Computed values

crystal	symmetry	functional	result
Al2STe2	I41md	HSE06 hybrid DFT	formation energy per atom -0.70 eV atom⁻¹
MgY2SiO6	I4/m	MS-PBEl	calculated band gap 4.08 eV